## monoclinic PtSe8Sn3 (C2/m)
rev-vdW-DF2 results
remark: doubtful: the gap is so narrow that the bands may be inverted
direction-averaged hole mass m_h (harmonic mean): 0.231 m_e

## (001) orthorhombic N5NbTi4 surface (Immm), 7.5 Å thick layer
LDA results
computed band gap E_g: 0.00 eV

## rhombohedral AlAsInSb (R3m)
revTPSS results
mean density of states in a window of roughly ±0.4 eV centred on E_F: 0.430 states/eV per atom

## monoclinic Ag4CdO4Sr (C2)
PBE results
lattice constant a: 8.893 Å
cell length b: 9.165 Å
lattice parameter c: 6.341 Å

## (001) cubic tellurium surface (Pm-3m), 9.6 Å thick layer
PBE results
mean nearest-neighbour (NN) spacing: 3.048 Å
film thickness measured between the outermost atomic centers: 6.095 Å
shortest nearest-neighbor distance: 3.048 Å

## (100) tetragonal AsLiN4NaP surface (I-4), 9.9 Å thick layer
PBEsol results
computed minimum direct energy gap: 1.275 eV

## tetragonal ordered MgTe0.5Se0.5 (P-4m2)
HSE06 results
computed largest gap near E_F: 2.812 eV
computed energy gap between occupied and unoccupied states: 2.812 eV

## Ge4SSe2Te (Pm)
optB86b-vdW results
computed largest gap near E_F: 0.735 eV
computed energy gap between occupied and unoccupied states: 0.735 eV

## S (Cmmm), (001) surface, 12.9 Å film
LDA results
surface energy γ: 0.43 J m⁻²

## (11-20) rhombohedral CaGa2Sb2 surface (R-3m), 6.5 Å thick layer
PBE results
WF: 4.05 eV

## InAlP2 (P-4m2), neutral P vacancy (next to 4 Al), 32-atom cell
r2SCAN results
remark: doubtful
total spin magnetic moment of the cell: 0.999 Bohr magnetons

## monoclinic Mo2Se2Te6WZr (Pm)
rev-vdW-DF2 results
average bond length from W to its 6 closest atoms: 2.707 Å
average bond length from Zr to its 6 closest atoms: 2.829 Å